Formula  Symmetry  System  Theory  Remark  Result
single Au adatom at an A step (with a square microfacet) of Rh(111)  -  -  PBEsol  -  total-energy difference, adatom at the base of the step minus adatom on the terrace -0.810 eV
monoclinic ZrO2  P21/c  Sr on Zr's site next to a vacancy of O, charge +1, spin 1/2, on the O site with 3 Zr at a mean 2.09 Å, about C1 symmetry, nucleus: Sr with 7 O at 2.29 to 3.01 Å, part of the defect, 4.24 Å from the atom with the most spin  HSE06  this charge is never the stable one  electric quadrupole coupling constant of strontium-87 116 MHz; quadrupole asymmetry parameter 0.51; N↑ − N↓ in the atom's Voronoi cell 0.004 electrons; site-projected net spin of s character (PAW sphere) 0.001 electrons; p-orbital spin population in the atom's PAW sphere 0.003 electrons; integrated d spin density inside the atomic PAW sphere 0.002 electrons